Calculated properties

crystal  space group  functional  mean distance from In to its 4 nearest neighbours [Å]  mean distance from Al to its 4 nearest neighbours [Å]
monoclinic ordered Al$_{0.25}$In$_{0.75}$N  Cm, monoclinic  PBEsol  2.145  1.954
AlInN2  Cm  PBEsol  2.132  1.932